When Mg3Hf2TiIr3Al3 [#44] (+1.5% biaxial strain in (001), no Poisson relaxation) is calculated with HSE06, the calculated lowest direct band-gap energy E_dir is 1.676 eV.

When Sc2RuAgC [#123] is calculated with PBEsol+SOC, the DOS within ~0.2 eV of E_F is 0.621 states/eV per atom.

We ran r2SCAN on Pt7Mg [#225] and found that its lowest zone-center optical phonon frequency (negative if imaginary) is 87.64 cm-1, its electron-phonon coupling strength λ is 0.443 and its average distance an electron travels between collisions at 300 K is 6.275 nm.

When MgNi2Al [P4/mmm] is calculated with LDA, the DOS within ~0.2 eV of E_F is 0.480 states/eV per atom and the average Fermi velocity is 5.129 10⁵ m/s.

We ran DD-r²SCANH on MgZn4SSe4 [#119] (+2% uniaxial strain parallel to [001]) and found that its calculated lowest direct band-gap energy E_dir is 3.155 eV.

When In5N2PAs2 [#160] (under biaxial strain of +2.4% in the (0001) plane) is calculated with PET-OMAD-S (machine-learned potential), the lowest zone-center optical phonon frequency (negative if imaginary) is 31.65 cm-1.

We ran r2SCAN on Y3GaO6 [R3] and found that its bulk elastic modulus is 156 GPa.

We ran HSE06 on BaPdIn [#187] (remark: without LO-TO splitting) and found that its highest optical phonon frequency at Γ is 144 cm-1.